the reaction Hf(N(CH3)2)3Cp(NH)* → Hf(N(CH3)2)3(Cp)* + NH* on Hf/N-terminated HfN(100) by r²SCAN+rVV10//rev-vdW-DF2 (remark: this method puts whole depositions too far uphill) => reaction energy with each species adsorbed separately 2.18 eV
Sr-Si co-doped wurtzite AlN with 4.17% Sr and 4.17% Si on the cation sites, stress-free, one Al44Sr2Si2N48 SQS, most favourable unconstrained ferroelectric reversal path identified in a cell of 48 f.u. by HSE06 on r²SCAN+rVV10 geometries => calculated band gap Eg (at the transition state) 4.20 eV
Au_4 on F-terminated TiN(111), F filling every site of the next N layer by r²SCAN+rVV10 (remark: an idealized termination; this method missed its lab check; reactions weren't searched for, so a lower one may exist) => energy of the surface-bond-breaking configuration relative to the lowest-energy intact configuration -0.19 eV
intermediate in the gas-phase ligand-exchange reaction Ga(C2H5)3 + In(CH3)3 → Ga(C2H5)2(CH3) + In(C2H5)(CH3)2, singlet, containing both reactant and product bonds, off the reaction pathway by PBE0-D3(BJ)//ωB97X-D3(BJ) (remark: not checked against measurements) => H(298 K) − ΣH(free reactants, 298 K) -30.1 kJ mol⁻¹